compound, space group, system, method, result
CaFeO3, P21/c, -, DFT-HSE06, volume 11 Å³/atom
CuCrF₆ (copper chromium fluoride), "R3̄, #148", start: r²SCAN, spin-polarised G0W0@r2SCAN, margin from the conduction edge up to the lowest empty d level by G0W0 from r2SCAN 0.00 eV